Hf2ZrNi2Pd2As4 (space group Pm, no. 6) by r2SCAN => ω_p 0.97 eV, root-mean-square Fermi velocity 2.47 ×10⁵ m/s, ρ_0λ product 136 ×10⁻¹⁶ Ω m², plasma frequency along the direction where it is lowest 0.72 eV, maximum plasma frequency 1.16 eV, ρλ along the most favorable axis 90.9 ×10⁻¹⁶ Ω m²